First-principles data

Tl-substituted diamond (Fd-3m, Tl/(Tl+C) = 1.56%, Tl content 2.8×10²¹ cm⁻³), periodically repeated neutral dopants, lattice constants fixed at the undoped r2SCAN values, no SOC
functional: LAK on r2SCAN geometries
remark: not checked against measurements; the valence band edge is ill-defined
calculated centroid of the minority-spin Tl p-derived in-gap level, measured from the valence band maximum: 1.18 eV
calculated minimum energy of the minority-spin Tl p impurity band in the band gap, measured from the valence-band edge: 0.74 eV
calculated top of the minority-spin Tl p level in the gap above the valence band edge: 1.46 eV
occupation of the minority-spin Tl p level in the band gap: 75 %
Tl weight of the minority-spin Tl p gap level: 28 %